Computed values

Formula, Symmetry, Case, Theory, Remark, Result
trigonal Pd2In3, P-3m1, -, r²SCAN + Boltzmann transport, this method missed its lab check, "electron mean free path in the a direction at 295 K, as the ρλ product over the electron-phonon resistivity 17.2 nm; electron mean free path λ along c at 295 K, from the ρλ product and the phonon-limited resistivity 16.5 nm; current-weighted electron MFP along a at 295 K 18.1 nm; current-weighted electron MFP along c at 295 K 17.2 nm"
CaCu5-type YCu5, -, -, RPBE + Boltzmann transport, the same calculation in r2SCAN missed its lab check, "electron mean free path in the a direction at 295 K, as the ρλ product over the electron-phonon resistivity 10.2 nm; electron mean free path λ along c at 295 K, from the ρλ product and the phonon-limited resistivity 10.6 nm; current-weighted electron MFP along a at 295 K 10.8 nm; current-weighted electron MFP along c at 295 K 11.1 nm"
SrPd5, P6/mmm, -, r²SCAN + Boltzmann transport, this method missed its lab check, "electron mean free path in the a direction at 295 K, as the ρλ product over the electron-phonon resistivity 5.88 nm; electron mean free path λ along c at 295 K, from the ρλ product and the phonon-limited resistivity 4.28 nm; current-weighted electron MFP along a at 295 K 7.34 nm; current-weighted electron MFP along c at 295 K 4.98 nm"
CrB-type ZrAl, -, -, PBEsol + Boltzmann transport, the same calculation in r2SCAN missed its lab check, "electron mean free path in the a direction at 295 K, as the ρλ product over the electron-phonon resistivity 3.57 nm; λ_b at 295 K, electron mean free path from (ρλ)_b/ρ_ph,b 3.90 nm; electron mean free path λ along c at 295 K, from the ρλ product and the phonon-limited resistivity 4.46 nm; current-weighted electron MFP along a at 295 K 4.27 nm; λ_e along b (current-weighted, T = 295 K) 4.03 nm; current-weighted electron MFP along c at 295 K 4.82 nm"
orthorhombic NbRh, Pmma, -, PBEsol + Boltzmann transport, the same calculation in r2SCAN missed its lab check; the lattice has imaginary phonons at 295 K in one or more functionals; the mean free path is too short for Boltzmann transport to be reliable, "electron mean free path in the a direction at 295 K, as the ρλ product over the electron-phonon resistivity 2.25 nm; λ_b at 295 K, electron mean free path from (ρλ)_b/ρ_ph,b 2.03 nm; electron mean free path λ along c at 295 K, from the ρλ product and the phonon-limited resistivity 2.87 nm; current-weighted electron MFP along a at 295 K 2.69 nm; λ_e along b (current-weighted, T = 295 K) 2.74 nm; current-weighted electron MFP along c at 295 K 3.27 nm"
hexagonal YNi4B, P6/mmm, -, r²SCAN + Boltzmann transport, this method missed its lab check, "electron mean free path in the a direction at 295 K, as the ρλ product over the electron-phonon resistivity 8.65 nm; electron mean free path λ along c at 295 K, from the ρλ product and the phonon-limited resistivity 9.42 nm; current-weighted electron MFP along a at 295 K 9.93 nm; current-weighted electron MFP along c at 295 K 10.1 nm"
hexagonal NbS (niobium monosulfide), P-6m2, -, r²SCAN+SOC + Boltzmann transport, the same calculation in r2SCAN missed its lab check, "electron mean free path in the a direction at 295 K, as the ρλ product over the electron-phonon resistivity 4.16 nm; electron mean free path λ along c at 295 K, from the ρλ product and the phonon-limited resistivity 4.87 nm; current-weighted electron MFP along a at 295 K 4.43 nm; current-weighted electron MFP along c at 295 K 5.13 nm"
rock-salt NbC, Fm-3m, -, PBEsol + Boltzmann transport, the same calculation in r2SCAN missed its lab check; the mean free path is too short for Boltzmann transport to be reliable, "carrier mean free path of the electrons at 295 K, as the ρλ product over the electron-phonon resistivity 3.95 nm; electronic mean free path at 295 K, weighted by contribution to the current 4.13 nm"
fluorite-type PtIn2, -, -, PBEsol + Boltzmann transport, the same calculation in r2SCAN missed its lab check, "carrier mean free path of the electrons at 295 K, as the ρλ product over the electron-phonon resistivity 16.9 nm; electronic mean free path at 295 K, weighted by contribution to the current 17.8 nm"
δ-tungsten carbide, -, -, r²SCAN + Boltzmann transport, this method missed its lab check, "electron mean free path in the a direction at 295 K, as the ρλ product over the electron-phonon resistivity 21.0 nm; electron mean free path λ along c at 295 K, from the ρλ product and the phonon-limited resistivity 25.1 nm; current-weighted electron MFP along a at 295 K 24.1 nm; current-weighted electron MFP along c at 295 K 27.8 nm"
Au2TiAl, Fm-3m, -, RPBE + Boltzmann transport, the same calculation in r2SCAN missed its lab check; the phonons aren't converged; the lattice has imaginary phonons at 295 K in one or more functionals; the mean free path is too short for Boltzmann transport to be reliable, "carrier mean free path of the electrons at 295 K, as the ρλ product over the electron-phonon resistivity 2.57 nm; electronic mean free path at 295 K, weighted by contribution to the current 2.77 nm"
orthorhombic Ni5Ga3, Cmmm, in the setting with a < b, RPBE + Boltzmann transport, the same calculation in r2SCAN missed its lab check, "electron mean free path in the a direction at 295 K, as the ρλ product over the electron-phonon resistivity 8.29 nm; λ_b at 295 K, electron mean free path from (ρλ)_b/ρ_ph,b 8.37 nm; electron mean free path λ along c at 295 K, from the ρλ product and the phonon-limited resistivity 8.23 nm; current-weighted electron MFP along a at 295 K 9.46 nm; λ_e along b (current-weighted, T = 295 K) 9.49 nm; current-weighted electron MFP along c at 295 K 9.06 nm"
NaCl-type lutetium monosulfide, -, -, r²SCAN + Boltzmann transport, this method missed its lab check; the phonons aren't converged; the mean free path is too short for Boltzmann transport to be reliable, "carrier mean free path of the electrons at 295 K, as the ρλ product over the electron-phonon resistivity 3.56 nm; electronic mean free path at 295 K, weighted by contribution to the current 3.63 nm"
fluorite-type platinum dialuminide, Fm-3m, -, RPBE + Boltzmann transport, the same calculation in r2SCAN missed its lab check, "carrier mean free path of the electrons at 295 K, as the ρλ product over the electron-phonon resistivity 11.6 nm; electronic mean free path at 295 K, weighted by contribution to the current 12.9 nm"
CrB-type tantalum monoboride, -, -, RPBE + Boltzmann transport, the same calculation in r2SCAN missed its lab check, "electron mean free path in the a direction at 295 K, as the ρλ product over the electron-phonon resistivity 15.6 nm; λ_b at 295 K, electron mean free path from (ρλ)_b/ρ_ph,b 15.1 nm; electron mean free path λ along c at 295 K, from the ρλ product and the phonon-limited resistivity 15.7 nm; current-weighted electron MFP along a at 295 K 17.1 nm; λ_e along b (current-weighted, T = 295 K) 16.5 nm; current-weighted electron MFP along c at 295 K 17.0 nm"
CaCu5-type SrCu5, P6/mmm, -, RPBE + Boltzmann transport, the same calculation in r2SCAN missed its lab check, "electron mean free path in the a direction at 295 K, as the ρλ product over the electron-phonon resistivity 11.6 nm; electron mean free path λ along c at 295 K, from the ρλ product and the phonon-limited resistivity 12.7 nm; current-weighted electron MFP along a at 295 K 13.9 nm; current-weighted electron MFP along c at 295 K 13.1 nm"
YAu2Si2, I4/mmm, -, r²SCAN + Boltzmann transport, this method missed its lab check, "electron mean free path in the a direction at 295 K, as the ρλ product over the electron-phonon resistivity 9.71 nm; electron mean free path λ along c at 295 K, from the ρλ product and the phonon-limited resistivity 8.84 nm; current-weighted electron MFP along a at 295 K 10.4 nm; current-weighted electron MFP along c at 295 K 9.23 nm"
B1 titanium monocarbide, -, -, RPBE + Boltzmann transport, the same calculation in r2SCAN missed its lab check, "carrier mean free path of the electrons at 295 K, as the ρλ product over the electron-phonon resistivity 17.2 nm; electronic mean free path at 295 K, weighted by contribution to the current 19.8 nm"
AuIn2, Fm-3m, -, r²SCAN+SOC + Boltzmann transport, the same calculation in r2SCAN missed its lab check, "carrier mean free path of the electrons at 295 K, as the ρλ product over the electron-phonon resistivity 13.5 nm; electronic mean free path at 295 K, weighted by contribution to the current 14.4 nm"
CrB-type NbB, Cmcm, -, r²SCAN + Boltzmann transport, this method missed its lab check, "electron mean free path in the a direction at 295 K, as the ρλ product over the electron-phonon resistivity 15.3 nm; λ_b at 295 K, electron mean free path from (ρλ)_b/ρ_ph,b 14.9 nm; electron mean free path λ along c at 295 K, from the ρλ product and the phonon-limited resistivity 15.4 nm; current-weighted electron MFP along a at 295 K 16.9 nm; λ_e along b (current-weighted, T = 295 K) 16.3 nm; current-weighted electron MFP along c at 295 K 16.6 nm"
FeB-type titanium monoboride, -, -, r²SCAN + Boltzmann transport, this method missed its lab check, "electron mean free path in the a direction at 295 K, as the ρλ product over the electron-phonon resistivity 7.43 nm; λ_b at 295 K, electron mean free path from (ρλ)_b/ρ_ph,b 6.18 nm; electron mean free path λ along c at 295 K, from the ρλ product and the phonon-limited resistivity 7.29 nm; current-weighted electron MFP along a at 295 K 7.47 nm; λ_e along b (current-weighted, T = 295 K) 6.99 nm; current-weighted electron MFP along c at 295 K 7.52 nm"
B2 IrAl, -, -, r²SCAN + Boltzmann transport, this method missed its lab check, "carrier mean free path of the electrons at 295 K, as the ρλ product over the electron-phonon resistivity 76.3 nm; electronic mean free path at 295 K, weighted by contribution to the current 128 nm"
D022 HfGa3, I4/mmm, -, r²SCAN + Boltzmann transport, this method missed its lab check, "electron mean free path in the a direction at 295 K, as the ρλ product over the electron-phonon resistivity 13.1 nm; electron mean free path λ along c at 295 K, from the ρλ product and the phonon-limited resistivity 13.2 nm; current-weighted electron MFP along a at 295 K 13.8 nm; current-weighted electron MFP along c at 295 K 13.8 nm"
orthorhombic CuS2 (copper disulfide), Pnnm, -, r²SCAN + Boltzmann transport, this method missed its lab check, "electron mean free path in the a direction at 295 K, as the ρλ product over the electron-phonon resistivity 5.60 nm; λ_b at 295 K, electron mean free path from (ρλ)_b/ρ_ph,b 5.82 nm; electron mean free path λ along c at 295 K, from the ρλ product and the phonon-limited resistivity 5.49 nm; current-weighted electron MFP along a at 295 K 5.92 nm; λ_e along b (current-weighted, T = 295 K) 6.06 nm; current-weighted electron MFP along c at 295 K 5.92 nm"
ε-NiIn, P6/mmm, -, RPBE + Boltzmann transport, the same calculation in r2SCAN missed its lab check, "electron mean free path in the a direction at 295 K, as the ρλ product over the electron-phonon resistivity 10.9 nm; electron mean free path λ along c at 295 K, from the ρλ product and the phonon-limited resistivity 14.5 nm; current-weighted electron MFP along a at 295 K 13.4 nm; current-weighted electron MFP along c at 295 K 15.7 nm"
A15 Mo3Sn, Pm-3n, -, RPBE + Boltzmann transport, the same calculation in r2SCAN missed its lab check, "carrier mean free path of the electrons at 295 K, as the ρλ product over the electron-phonon resistivity 5.09 nm; electronic mean free path at 295 K, weighted by contribution to the current 5.25 nm"
eta2-CuAl, C2/m, -, RPBE + Boltzmann transport, the same calculation in r2SCAN missed its lab check, "mean free path λ = ρλ/ρ_ph at 295 K, xx component along a 22.3 nm; λ_yy at 295 K from ρλ divided by the phonon-limited resistivity, along b 24.2 nm; electron mean free path at 295 K (zz), ρλ divided by phonon-limited resistivity 22.0 nm; current-weighted electronic mean free path along a (xx) at T = 295 K 24.1 nm; λ_yy, current-weighted, at 295 K, along b 25.0 nm; current-weighted mean free path λ_zz at 295 K 23.8 nm"
Pt2Al3, P-3m1, -, r²SCAN + Boltzmann transport, this method missed its lab check, "electron mean free path in the a direction at 295 K, as the ρλ product over the electron-phonon resistivity 28.6 nm; electron mean free path λ along c at 295 K, from the ρλ product and the phonon-limited resistivity 31.2 nm; current-weighted electron MFP along a at 295 K 30.3 nm; current-weighted electron MFP along c at 295 K 33.2 nm"
hexagonal LuNi4B, P6/mmm, -, r²SCAN+SOC + Boltzmann transport, the same calculation in r2SCAN missed its lab check, "electron mean free path in the a direction at 295 K, as the ρλ product over the electron-phonon resistivity 8.34 nm; electron mean free path λ along c at 295 K, from the ρλ product and the phonon-limited resistivity 8.73 nm; current-weighted electron MFP along a at 295 K 9.88 nm; current-weighted electron MFP along c at 295 K 9.51 nm"
HfMo2, Fd-3m, -, RPBE + Boltzmann transport, the same calculation in r2SCAN missed its lab check, "carrier mean free path of the electrons at 295 K, as the ρλ product over the electron-phonon resistivity 9.61 nm; electronic mean free path at 295 K, weighted by contribution to the current 10.6 nm"
tetragonal MgPd5P, P4/mmm, -, PBEsol + Boltzmann transport, the same calculation in r2SCAN missed its lab check, "electron mean free path in the a direction at 295 K, as the ρλ product over the electron-phonon resistivity 15.5 nm; electron mean free path λ along c at 295 K, from the ρλ product and the phonon-limited resistivity 15.0 nm; current-weighted electron MFP along a at 295 K 18.2 nm; current-weighted electron MFP along c at 295 K 16.5 nm"
C49 HfSi2, Cmcm, -, RPBE + Boltzmann transport, the same calculation in r2SCAN missed its lab check, "electron mean free path in the a direction at 295 K, as the ρλ product over the electron-phonon resistivity 12.4 nm; λ_b at 295 K, electron mean free path from (ρλ)_b/ρ_ph,b 9.73 nm; electron mean free path λ along c at 295 K, from the ρλ product and the phonon-limited resistivity 12.2 nm; current-weighted electron MFP along a at 295 K 13.8 nm; λ_e along b (current-weighted, T = 295 K) 10.5 nm; current-weighted electron MFP along c at 295 K 13.5 nm"